First-principles data

We ran r2SCAN+rVV10 with HSE06 band edges on Pm-3m HoHg(100) on Fm-3m KBr(100) (remark: this method failed a lab check: a barrier's change between two metals on one substrate; 4f levels left out) and found that its electron barrier is 0.393 eV and its hole barrier is 5.12 eV.
We ran r²SCAN on Tc3Ru in contact with Al2O3 (remark: a learned potential made the glass; this method failed a lab check: effective work function on HfO₂) and found that its effective work function is 4.10 eV.
We ran r2SCAN with HSE06's edges on Er2MgGa2 [P4/mbm] (partner: GaN(10-10), face: (2 1 1)) (remark: 4f levels left out) and found that its Schottky barrier for electrons against GaN(10−10) by r2SCAN with HSE06's edges is 0.89 eV and its Schottky barrier for holes against GaN(10−10) by r2SCAN with HSE06's edges is 2.31 eV.
We ran r2SCAN+rVV10 on TiRu(110) (Pm-3m) deposited on VIr3(110) (Pm-3m) and found that its work of separation is 5.34 J/m², its shortest distance across is 2.47 Å and its contact potential is -0.150 eV.
When Pnma YF3(010) on Fm-3m SnTe(100), fit 2 is calculated with r2SCAN+rVV10 with HSE06 band edges, the valence offset (film less substrate) is -6.70 eV and the conduction offset (film less substrate) is 3.36 eV.
We ran r2SCAN+rVV10 with HSE06 band edges on P21/m TiS3(001) on F-43m ZnTe(110) and found that its valence offset (film less substrate) is -0.519 eV and its conduction offset (film less substrate) is -1.47 eV.
We ran r2SCAN+rVV10 on WC(10-10) (P-6m2) deposited on Ti5Si3(10-10) (P6_3/mcm) and found that its work of separation is 4.97 J/m², its shortest distance across is 1.99 Å and its contact potential is 1.75 eV.
We ran r2SCAN+rVV10 on Fm-3m Ir(111) on R-3 CaSnO3(0001) (remark: this method failed a lab check: work of separation) and found that its work of separation is 0.668 J/m².